Formula	Space group	System	Functional	Remark	Result
Sr2MgReO6	Fm-3m	-	GGA-PBEsol	-	density of states within about 0.2 eV of the Fermi level 0.425 states/eV per atom; spin polarisation near the Fermi level 44.64 %; largest spin moment on one atom 0.487 μB
VZn3	Pm-3m	-4.5% biaxial strain in the (001) plane	GGA-PBEsol	-	density of states within about 0.2 eV of the Fermi level 0.491 states/eV per atom; mean Fermi velocity 3.589 10⁵ m/s
η2-AlCu	C2/m	-	DFT-LDA	-	density of states within about 0.2 eV of the Fermi level 0.199 states/eV per atom
Ni₂PdIn₃	#65	P = 12 GPa	WC	-	density of states within about 0.2 eV of the Fermi level 0.457 states/eV per atom
Re2SSe3	P3m1	-	r2SCAN meta-GGA	-	density of states within about 0.2 eV of the Fermi level 0.716 states/eV per atom
rutile ruthenium dioxide	-	+1% biaxial strain parallel to (001)	DFT-LDA	-	density of states within about 0.2 eV of the Fermi level 0.579 states/eV per atom; energy relative to the unstrained cell 2.928 meV/atom; mean in-plane stress, positive in tension 4.406 GPa
WTaS2Se2	P-6m2	+3.38% shear strain between [11-20] and [0001]	GGA-PBE	-	density of states within about 0.2 eV of the Fermi level 0.448 states/eV per atom
manganese telluride	#194	shear strain of +2.25% between the [0001] and [112̄0] directions	GGA-PBEsol	doubtful	density of states within about 0.2 eV of the Fermi level 0.342 states/eV per atom